Simulation summary

Task: estimate the r2SCAN+U+rVV10 result for rubidium chromium chloride (RbCrCl3) (C2/c, #15).
Answer: hole mass (at 2° from the normal to the bc plane) 6.2 m_e, hole mass (along b) 16 m_e and hole mass (at 2° from c) 49 m_e

Task: estimate the r2SCAN+U+rVV10 shifted to the HSE06 gap result for BrCl2Cr (C2/m, #12).
Answer: refractive index at 589 nm (at 11° from c) 2.05, refractive index at 589 nm (at 28° from a) 2.16 and refractive index at 589 nm (along b) 2.21

Q: What does r2SCAN+U give for F2Na9O20Si4U3 (P2/m, #10)?
A: The elastic constant (C11) is 144 GPa, the elastic constant (C12) is 70.1 GPa, the elastic constant (C13) is 26.4 GPa, the elastic constant (C22) is 151 GPa, the elastic constant (C23) is 29.4 GPa and the elastic constant (C33) is 111 GPa.

Q: What does r²SCAN give for YPd2Sn intermetallic (P6_3/mmc, #194)?
A: The wavelength (dip in reflectance) is 530 nm and the reflectance (dip in reflectance) is 24 %.

Task: estimate the r²SCAN result for gold tin phosphide (AuSn2P) (R3m, #160).
Answer: reflectance (450 nm) 71 %, reflectance (550 nm) 74 %, reflectance (633 nm) 75 % and reflectance (650 nm) 75 %

Q: What does r²SCAN give for ScMgCo4 (F-43m)?
A: The plasma frequency is 4.56 eV, the rms Fermi velocity is 3.21 ×10⁵ m/s, the resistivity times mean free path is 9.06 ×10⁻¹⁶ Ω m² and the spin polarisation of current is 31 %.

Task: estimate the r²SCAN result for Sc2TiIr3 (Cmmm).
Answer: interband ε2 (0.5 eV) 62, interband ε2 (0.75 eV) 31, interband ε2 (1 eV) 26, interband ε2 (1.25 eV) 21, interband ε2 (1.5 eV) 21 and interband ε2 (2 eV) 17

Q: What does r2SCAN+rVV10 shifted to the HSE06 gap give for TlGdSe2 (R-3m)?
A: The theoretical onset above band gap is 0.91 eV, the onset of direct absorption at 10 per μm is 3.18 eV, the direct absorption at 589 nm is 0.029 per μm and the efficiency of an ideal solar cell 0.5 μm thick by direct absorption is 7.9 %.

Task: estimate the r²SCAN result for La3Mg3PtIn2 intermetallic (P-62m, #189).
Answer: elastic constant (C11) 77.2 GPa, elastic constant (C12) 32.0 GPa, elastic constant (C13) 47.6 GPa, elastic constant (C33) 73.5 GPa and elastic constant (C44) 35.8 GPa

Task: estimate the r2SCAN+rVV10 result for cesium dysprosium telluride (CsDyTe4) (P4/nbm, #125).
Answer: electron mass (in the ab plane) 0.42 m_e and electron mass (along c) 4.4 m_e

Task: estimate the r2SCAN+U result for Sr3CoO5 (I4/mcm).
Answer: shear modulus 49.7 GPa, Young's modulus 126 GPa, Poisson ratio 0.26, density 5.06 g/cm³, hydrostatic bulk modulus 86.9 GPa and universal anisotropy index 0.20

Task: estimate the r2SCAN+rVV10 result for C7H6N6O2 (P-1, #2).
Answer: gap slope with pressure -87.5 meV/GPa, theoretical gap slope with log volume 1.36 eV, theoretical least direct gap slope with log volume 1.40 eV and hydrostatic bulk modulus 15.5 GPa

Q: What does r2SCAN+rVV10 give for SrAgBi2 intermetallic (P4/nmm, #129)?
A: The absorption of a small sphere in water (400 to 700 nm) is 26 μm²/μm³ and the absorption of a small sphere in water (700 to 1350 nm) is 6.3 μm²/μm³.

Task: estimate the r2SCAN+U+rVV10 result for sodium silver manganese iodide (NaAgMnI4) (I-4, #82).
Answer: electron mass (in the ab plane) 0.30 m_e and electron mass (along c) 0.31 m_e

Task: estimate the r²SCAN result for Sr3Co4Si4 (I-43m).
Answer: field gradient Vzz (Sr) -15.2 ×10²¹ V/m², field gradient's asymmetry (Sr) 0.00, quadrupole coupling size (Sr) 112 MHz, highest NQR line (Sr) 18.7 MHz, field gradient Vzz (Co) 0.90 ×10²¹ V/m² and field gradient's asymmetry (Co) 0.00

Task: estimate the r2SCAN+U+rVV10 result for Cl2Fe5O18Te6 (P1, #1).
Answer: elastic constant (C11) 141 GPa, elastic constant (C12) 48.8 GPa, elastic constant (C13) 53.8 GPa, elastic constant (C22) 109 GPa, elastic constant (C23) 37.9 GPa and elastic constant (C33) 129 GPa